1. hydroxylated m-ZrO2(001) slab with 7.5 bridge-bonded OH per nm² of surface, C atom (in C8H26HfN4; bonded to 3 H and N; one of 8 alike) of reacted Hf(NMe2)4 (turned into C8H26HfN4 (with H2 from the slab, on O)), coverage 0.93 per nm²: PBEsol ΔSCF on r²SCAN+rVV10 geometries (remark: its lab check passed, but had no case like this; other products may be lower) BE(C 1s) relative to E_vac of the surface prior to adsorption (single-line experimental calibration) 290.78 eV
2. beta-Si3N4, tantalum at an interstitial site (Ta_i), net spin 3 μB at charge +2 and 2 μB at charge +1: DFT (r2SCAN) ΔQ in the one-dimensional configuration coordinate diagram (+2/+1) 1.02 amu^½ Å, ΔR_max between charge states +2 and +1 0.09 Å
3. P6₃mc phase of ZnO with 1.39% of its zinc atoms replaced by lanthanum (5.9×10²⁰ cm⁻³), periodic array of neutral dopants, at the undoped r2SCAN lattice, no spin-orbit coupling: DFT (r2SCAN) (remark: the same calculation in HSE06 missed its lab check) calculated doped-minus-undoped band gap difference using the host-like band edges 0.032 eV
4. adsorbed MoBr4 reacting with adsorbed Si to give adsorbed MoBr3 plus adsorbed SiBr on the Si-terminated (110) surface of Mo3Si precovered with 17.7 Si per nm², 1.35 nm² cell: harmonic transition-state theory on r²SCAN+rVV10//rev-vdW-DF2 (remark: the same calculation in rev-vdW-DF2 missed its lab check on clean surfaces' barriers; the surface itself rearranges; the barrier may be too high, as the path starts above the reactants' lowest state; the search may have missed a lower arrangement of the layer; a lower path, on which other bonds change too, may exist; the barrier may be too low, as DFT didn't follow the whole path; DFT didn't follow the whole path) log10 of the forward rate constant in s⁻¹ at 200 °C, per site at unit coverages 2.1, log10 of the forward rate constant in s⁻¹ at 300 °C, per site at unit coverages 4.0, log10 of the forward rate constant in s⁻¹ at 400 °C, per site at unit coverages 5.3
5. interstitially incorporated Rh in amorphous GeS2, charge +1, mean over cells: DFT (r2SCAN) (remark: a learned potential made the glass) Bader net charge qB of Rh at the top of the migration barrier 0.36 e, transition-state total magnetic moment for migration 0.0 μB, dNN(Rh) at the migration transition state 2.25 Å, distortion energy of the amorphous matrix at the saddle point for migration 1.05 eV
6. bare Ge(100) in the p(2×2) buckled-dimer reconstruction, C atom (bonded to 3 H and C; one of 2 alike) of intact adsorbed acetone, coverage 0.78 per nm²: r²SCAN on r²SCAN+rVV10 geometries Bader atomic charge q(C) in the electronic ground state 0.09 e, Bader charge on C in the core-hole state, including the charge of the hole -1.11 e, Bader electron gain ΔN of the adsorbate in response to core ionization (overestimates the transferred charge) 0.32
7. non-crystalline Ga-Zn oxide of metal composition Ga:Zn = 5:1, Ga atom (neighbours O at 1.86, 1.87, 1.96 and 2.18 Å; H at 1.55 Å; nearest metal Ga at 2.77 Å; 1.55 Å from the defect) at interstitial H (charge -1; as H on metal; nearest metals Ga at 1.6 Å, Ga at 2.1 Å, Ga at 2.5 Å, Ga at 3.0 Å and Ga at 3.7 Å): LAK on r²SCAN geometries (remark: such values missed their lab check; a learned potential made the glass; usually not the lowest form at this charge; includes a lasting rearrangement of the glass) ⁷¹Ga quadrupole coupling C_Q (eQV_zz/h) -26.1 MHz, ηQ 0.37
8. m-HfO2, zirconium incorporated on the hafnium sublattice complexed with scandium incorporated on the hafnium sublattice (Zr_Hf–Sc_Hf), charge -1, atom: Zr with 7 O at 2.02 to 2.28 Å, part of the defect: PBEsol ΔSCF on r²SCAN geometries (remark: such values missed their lab check, which had only other elements) Zr 3d core-level shift with respect to Zr_Hf in the 0 charge state -0.26 eV
9. cleavage of the Si-N bond in Si(NHSiH3)2F-NHSiH3 (Si3N4 cluster model) by aqueous HF in the presence of H3PO4, 3 further explicit waters, etchant at 1 mol/L, its parts already together, associative path: LC-ωPBE-D3(BJ)/SMD//B3LYP-D4 (remark: this method missed its lab check; in ωB97M-V/SMD it lies below a neighboring minimum, so is no barrier from that side) ΔG(isolated reactants → TS4 with 2 H transfers) at 25 °C -19.8 kJ mol⁻¹
10. amorphous SiO2 surface with a coverage of 4.1 OH/nm², etch step (*O)SiF3 + HF(g) + MeOH(g) → *OH + CH3OH(g) + SiF4(g) (HF breaking the last Si-O back bond, with MeOH as the proton's relay; once the site has reacted with 2 HF), at the Si that starts bonded to F at 1.56, F at 1.57, F at 1.57 and O at 1.60 Å, whose 1.60 Å bond breaks, 1.45 nm² cell: rev-vdW-DF2//r²SCAN+rVV10 (remark: r2SCAN+rVV10 missed its lab check on barriers; a higher saddle may lie on the way; a lower path may exist; one patch of a glass that a learned potential made; one site of one small amorphous model; the saddle covers only a later part of the step; the surface is metastable, as it has a lower form) activation barrier with respect to the path's initial configuration 0.80 eV, energy of the transition state with respect to the infinitely separated reactants -0.53 eV
11. gas-phase dissociative electron attachment e⁻ + Al(OH)(Me-amd)2 → Al(Me-amd)2⁻ (rearranged) + OH, Me-amd: N,N'-dimethylacetamidinato: r²SCAN-D4//ωB97X-D3(BJ) (remark: not checked against measurements) thermodynamic energy threshold E_thr at 0 K 5.28 eV
12. non-crystalline Ga-Zn oxide of metal composition Ga:Zn = 1:5, O atom (bonded to 4 Zn at 1.96 to 2.13 Å), defect-free, quenched sample 4: LAK on r²SCAN geometries (remark: such values missed their lab check; a learned potential made the glass) ¹⁷O NMR quadrupolar coupling parameter C_Q 2.01 MHz
13. amorphous InGaZnO4 surface with 6.9 OH groups per nm², band of the O-H stretch of weakly hydrogen-bonded OH bonded to Ga (one mode per cell) at the reacting site before the step O-H* + HfCl4 → O-HfCl3* + HCl, 1.2 nm² cell: rev-vdW-DF2 (remark: not checked against measurements; one small patch, and a learned potential made the glass) integrated IR absorption intensity per cell, polarised along the surface normal 5.8 km/mol
14. a-SiO2/a-InGaZnO4 stack (model 2), Si atom (bonded to 3 O at 1.60 to 1.63 Å and 1 N at 1.74 Å; bonded to the added N; 3.3 Å into the amorphous SiO2 from the interface) at an O vacancy with added N (charge +1; 1.6 Å into the amorphous SiO2 from the interface) in a stack: r²SCAN ΔSCF on HSE06 geometries (remark: atoms' shifts narrowly missed their lab check; one small model of the interface; the frozen core made Si's shifts 12% too large in test molecules) ΔEB(Si 2p) referenced to the average line position inside the a-SiO2 layer without the defect -0.06 eV
15. 4H-SiC (P63mc), oxygen incorporated on the carbon sublattice complexed with magnesium incorporated on the silicon sublattice (O_C–Mg_Si), in its lowest form at each charge: DD-r²SCAN (remark: not checked against measurements) lowest principal value of the force dipole tensor at defect charge q = +1, Fermi level at the top of the valence band (positive when it dilates the crystal) 2.0 eV, elastic dipole P_mid (intermediate eigenvalue, positive for outward expansion of the crystal), charge +1, EF = VBM 4.7 eV, P1 in the +1 charge state for EF = Ev (elastic dipole principal values ordered P1 ≥ P2 ≥ P3, positive for dilatation of the crystal) 11.4 eV
16. zinc-blende GaAs (F-43m), Si on As's site next to a vacancy of Ga, in its lowest form at each charge: DD-r²SCAN defect relaxation volume in charge state -2 at EF = E_VBM -13.3 Å^3, relaxation volume in charge state -2 with the Fermi level at the conduction band minimum -49.8 Å^3, dE_f/dε_∥ ((001) biaxial strain, tension positive, charge state -2, EF = E_VBM) 71 meV/%, rate of change of the formation energy with uniaxial-stress tensile strain along [110], q = -2, Fermi energy at the valence band edge, lowest value over orientations -3 meV/%, max. dE_f/dε over orientations (uniaxial stress ∥ [110], tensile ε > 0, q = -2, EF = E_VBM) 74 meV/%